1. GeBiSb₃Se₇ [P3m1, no. 156], neutral selenium vacancy defect (site 5 of 7), 36 atoms per supercell, pure elements as reference: optB88-vdW (remark: doubtful: it includes the strain energy of another functional's geometry) defect formation energy 1.77 eV
2. Zn5S2Se2Te [I-4m2]: SevenNet-l3i5+D3(BJ) (machine-learned potential) lowest optical phonon at the zone centre (negative if imaginary) 39.83 cm⁻¹
3. ordered Si₀.₅Ge₀.₂₅Sn₀.₂₅ [Pmm2, no. 25], neutral germanium self-interstitial, 32-site supercell: GGA-PBEsol largest shift of a host atom 0.175 Å
4. ordered Mo₀.₅W₀.₅N(112̄0) surface [P6̄m2, no. 187], 7.1 Å thick film: r²SCAN surface energy 2.04 J/m2